Computed values

| crystal | symmetry | system | functional | remark | result |
|---|---|---|---|---|---|
| β-Si3N4 | P63/m | interstitial Si, charge -3, spin 1/2, about C3h symmetry, nucleus: N with 3 Si at 1.70 to 1.81 Å, 3.01 Å from the atom with the most spin, mean of 6 alike | HSE06 | - | isotropic part of the nitrogen-14 hyperfine tensor 4.09 MHz; ¹⁴N dipolar HFCC A_dip (A∥ = A_iso + 2A_dip) 1.61 MHz; ¹⁴N quadrupole coupling constant e²qQ/h -2.39 MHz; quadrupolar asymmetry parameter ηQ 0.15; Voronoi atomic spin population ρ 0.034 electrons; spin-up minus spin-down s occupation in the atom's PAW sphere 0.002 electrons |
| wurtzite AlN | P63mc | Si on N's site, charge 0, spin 1/2, about C1 symmetry, nucleus: N with 4 Al at 1.87 to 1.89 Å, 3.13 Å from the atom with the most spin | DD-PBE0 on HSE06 geometries | - | isotropic part of the nitrogen-14 hyperfine tensor 4.04 MHz; ¹⁴N dipolar HFCC A_dip (A∥ = A_iso + 2A_dip) 1.31 MHz; ¹⁴N quadrupole coupling constant e²qQ/h -0.57 MHz; Voronoi atomic spin population ρ 0.025 electrons |
| GaN | - | N-on-Ga antisite defect (NGa), charge +3, spin 1/2, about Cs symmetry, nucleus: N with 3 Ga at 1.92 to 1.95 Å, with the most spin | HSE06 | - | isotropic part of the nitrogen-14 hyperfine tensor 31.9 MHz; ¹⁴N dipolar HFCC A_dip (A∥ = A_iso + 2A_dip) 39.0 MHz; ¹⁴N quadrupole coupling constant e²qQ/h 4.55 MHz; quadrupolar asymmetry parameter ηQ 0.03; Voronoi atomic spin population ρ 0.864 electrons; spin-up minus spin-down s occupation in the atom's PAW sphere 0.022 electrons |
| sinoite (Si₂N₂O) | - | Si-site Cu (CuSi), charge +1, spin 2, about C1 symmetry, nucleus: N with 2 Si at 1.74 to 1.75 Å and 1 Cu at 1.97 Å, 1.97 Å from the atom with the most spin | PBEsol on HSE06 geometries | - | isotropic part of the nitrogen-14 hyperfine tensor 10.8 MHz; ¹⁴N dipolar HFCC A_dip (A∥ = A_iso + 2A_dip) 5.10 MHz; ¹⁴N quadrupole coupling constant e²qQ/h 1.75 MHz; Voronoi atomic spin population ρ 0.700 electrons |
| h-BN | P6₃/mmc | H at an interstitial site complexed with H at an interstitial site (Hᵢ–Hᵢ), at the measured lattice, charge +1, spin 1/2, about Cs symmetry, nucleus: N with 3 B at 1.46 Å, 1.86 Å from the atom with the most spin | r2SCAN on HSE06 geometries | this charge is never the stable one; in a test radical the isotropic part was over 25% off the all-electron value | isotropic part of the nitrogen-14 hyperfine tensor 22.0 MHz; ¹⁴N dipolar HFCC A_dip (A∥ = A_iso + 2A_dip) 8.74 MHz |